According to r2SCAN, Ni4 Rh1 (space group I4/mmm, tetragonal) has an interband ε_2 at 0.5 eV of 63, an interband ε_2 at 0.75 eV of 53, an interband ε_2 at 1 eV of 49, an interband ε_2 at 1.25 eV of 42, an interband ε_2 at 1.5 eV of 33 and an interband ε_2 at 2 eV of 23. According to r2SCAN, Ge7 Nb10 (space group P-31m, trigonal) has a shortest Nb–Ge bond length of 2.52 Å and a Nb–Nb nearest-neighbor distance of 2.70 Å. At the r2SCAN level, Ag3 Al3 Mg1 (space group R-3, rhombohedral) shows a g(E_F) of 0.24 per eV per atom. At the r2SCAN+rVV10 level, Na1 S4 Sr1 Ta1 (space group P21/m, monoclinic) shows an avg. Bader vol. (Na) of 9.8 Å³, an avg. Bader vol. (Sr) of 19.2 Å³, an avg. Bader vol. (Ta) of 14.1 Å³ and an avg. Bader vol. (S) of 33.5 Å³. At the r2SCAN+rVV10 level, As1 Cr1 O1 Ra1 (space group P4/nmm, tetragonal) shows a calculated band-gap energy (incl. SOC) of 0.00 eV. At the HSE06 level, Ba1 Ge1 O1 Sr2 (space group P4/mmm, tetragonal) shows a calculated electronic band gap of 0.0 eV. According to r2SCAN, Au9 Ba4 In13 (space group P-6m2, hexagonal) has a g(E_F) of 0.41 per eV per atom. According to r2SCAN+U+rVV10, Tl2MnBrCl3 (space group Immm) has a conduction-band density-of-states effective mass of 1.6 m0, an effective density of states in the conduction band at 300 K of 5.2e+19 cm⁻³, a ΔE to next CB (same spin) of 0.12 eV, a hole mass of 2.6 m0, a m*_DOS,h of 2.9 m0 and a N_v at 300 K of 1.3e+20 cm⁻³. At the r2SCAN+rVV10 level, cubic CsEuCl3 shows a C11 of 64.4 GPa, a C12 of 6.3 GPa and a C44 of 7.1 GPa. At the r2SCAN+U level, Co4 O13 Sr6 (space group C2/m, monoclinic) shows a conduction-band density-of-states effective mass of 6.2 m0, an effective density of states in the conduction band at 300 K of 3.9e+20 cm⁻³, a ΔE to next CB (same spin) of 0.29 eV, a hole mass of 4.4 m0, a m*_DOS,h of 6.0 m0 and a N_v at 300 K of 3.7e+20 cm⁻³. At the r2SCAN level, Ge1 Rh1 Zr1 (space group P-62m, hexagonal) shows a ħω_p of 2.73 eV, a root-mean-square Fermi velocity of 2.63 ×10⁵ m/s, a ρλ of 18.7 ×10⁻¹⁶ Ω m², a minimum plasma frequency of 2.35 eV, a ħω_p (max) of 3.37 eV and a resistivity × MFP along the best axis of 13.6 ×10⁻¹⁶ Ω m². At the r2SCAN level, Ag1 F6 Ta1 (space group R-3, rhombohedral) shows an avg. Bader vol. (Ag) of 20.7 Å³, an avg. Bader vol. (Ta) of 8.7 Å³ and an avg. Bader vol. (F) of 16.2 Å³. At the r2SCAN level, Ag3 Sc1 Sn4 Sr2 (space group P-4m2, tetragonal) shows a lightness (L*) of 75, a color coordinate a* of 1, a CIE b* of 7 and a C*_ab of 7. According to r2SCAN, CaAgAs (space group P4/nmm) has a conduction-band density-of-states effective mass of 0.064 m0, an effective density of states in the conduction band at 300 K of 4.1e+17 cm⁻³, a spacing of the two lowest CBs of 0.59 eV, a hole mass of 0.25 m0, a m*_DOS,h of 0.52 m0 and a N_v at 300 K of 9.3e+18 cm⁻³. At the r2SCAN+U+rVV10 level, Br8 Fe2 K1 Pb1 (space group C2/m, monoclinic) shows a centroid of the occupied Fe 3d PDOS (E_VBM = 0) of -5.22 eV, a number of 4p electrons per bromine atom in filled states of 5.5 and a centroid of the occupied Br 4p PDOS (E_VBM = 0) of -2.29 eV. At the r2SCAN level, Au6 Si1 Sn1 Sr2 (space group Pmmn, orthorhombic) shows a Sr-site V_zz of -2.73 ×10²¹ V/m², a η_Q(Sr) of 0.03, a size of the Sr NMR quadrupolar coupling C_Q of 20.1 MHz, a highest Sr NQR frequency of 3.35 MHz, a Sn-site V_zz of -5.14 ×10²¹ V/m² and a η_Q(Sn) of 0.56. At the r2SCAN level, In1 Mg1 Ru1 (space group Cmcm, orthorhombic) shows a Mg-site V_zz of 0.47 ×10²¹ V/m², a η_Q(Mg) of 0.30, a size of the Mg NMR quadrupolar coupling C_Q of 2.27 MHz, a highest Mg NQR frequency of 0.670 MHz, a Ru-site V_zz of 4.50 ×10²¹ V/m² and a η_Q(Ru) of 0.17. At the r2SCAN+U level, F6 Ir1 Ni1 (space group R-3, rhombohedral) shows a conduction-band effective mass parallel to the ab plane of 24 m0 and an electron effective mass along c of 12 m0. According to HSE06, Al1 Cl4 H1 (space group C2/c, monoclinic) has a calculated electronic band gap of 6.8 eV. At the r2SCAN level, PrPt2B2C (space group I4/mmm) shows a ħω_p of 5.18 eV, a root-mean-square Fermi velocity of 6.33 ×10⁵ m/s, a ρλ of 12.5 ×10⁻¹⁶ Ω m², a minimum plasma frequency of 5.04 eV, a ħω_p (max) of 5.44 eV and a resistivity × MFP along the best axis of 10.9 ×10⁻¹⁶ Ω m². At the r2SCAN + spin-orbit coupling level, Li2 Ra1 Se2 (space group I4/mmm, tetragonal) shows a valence-band spin splitting of 0.00 meV, a spin-splitting parameter α of the valence band of 0.00 eV Å, a spin-splitting energy ΔE (CB) of 0.00 meV and a spin-splitting coefficient α for conduction electrons of 0.00 eV Å. At the r2SCAN+rVV10 shifted to the HSE06 gap level, In2 Mg1 S4 (space group P-1, triclinic) shows a direct absorption edge (α = 1 μm⁻¹) of 2.84 eV, a calculated absorption onset energy minus bandgap of 0.18 eV, a direct absorption edge (α = 10 μm⁻¹) of 3.83 eV, a direct absorption coefficient at 589 nm of 0.00 per μm and a theoretical maximum power conversion efficiency of a 0.5 μm thick solar cell from direct absorption of 6.0 %. At the r2SCAN level, Al7 Au3 Sc1 (space group R-3c, rhombohedral) shows an unscreened free-electron (Drude) plasma energy of 3.56 eV, a minimum unscreened plasma energy over polarizations of 2.38 eV, a lowest-energy plasmon of 15.57 eV, a solar absorptance of an opaque sample of 43 %, a visible light transmittance of a 10 nm film of 15 % and a spectral width of the hyperbolic regime of 0.00 eV. According to r2SCAN, GaPO3S (space group P1) has a number of 2p electrons per oxygen atom in filled states of 4.9, a centroid of the occupied O 2p PDOS (E_VBM = 0) of -3.66 eV, a number of 3p electrons per sulfur atom in filled states of 4.5 and a centroid of the occupied S 3p PDOS (E_VBM = 0) of -1.53 eV.